formula; space group; system; functional; remark; result
In3B2P4Sb; R3m, No. 160; -; DFT-LDA; doubtful: it includes the strain energy of another functional's geometry; formation energy 0.11 eV per atom
Ca3ZnO4; Cmmm, No. 65; ε_[001] = -2.4%, uniaxial; DFT-LDA; -; volume 12.1 Å³ per atom
Cd3Sn3S4Se2; P3m1, No. 156; -; DFT-LDA; -; calculated band gap 0.00 eV
TaRu2RhAl2; P4mm, No. 99; -; GGA-PBEsol; -; "elastic constant C33 356.0 GPa; elastic constant C44 106.2 GPa; Drude plasma energy (mean over directions) 3.393 eV; Drude plasma energy (in the basal plane) 3.863 eV; Drude plasma energy (along c) 2.164 eV; resistivity times mean free path, ρλ (mean over directions) 16.86 10⁻¹⁶ Ω m²"